Simulation summary

Mo-site Mg at the symmetric tilt grain boundary with (112) boundary plane and [1-10] tilt axis in C11b MoSi2, replacing the least crowded molybdenum atom, one solute atom for every 0.82 nm² by r²SCAN (remark: not checked against measurements) → impurity segregation energy with respect to a substitutional lattice site in bulk MoSi2 (negative if bound) -1.42 eV